Calculated properties

## bare W(110) versus amorphous Si3N4 with 4.3 NH2 and 4.3 NH per nm², initial uptake of trichloro(cyclopentadienyl)hafnium with no inhibitor, partial pressure of the precursor: 10 Pa
transition-state theory on r2SCAN+rVV10 (no better than guessing on published processes) results
remark: this method missed its lab check on sticking probabilities; first steps on ideal surfaces, not a film's selectivity; one patch of a glass that a learned potential made; the slab has a lower form; this approach missed its lab check on selectivity; uptake on W(110) may be too high
log10 of the ratio of the uptake rate on W(110) to that on Si3N4 at 150 °C: 0.8
log10 of the ratio of the uptake rate on W(110) to that on Si3N4 at 250 °C: 1.7
log10 of the ratio of the uptake rate on W(110) to that on Si3N4 at 350 °C: 2.5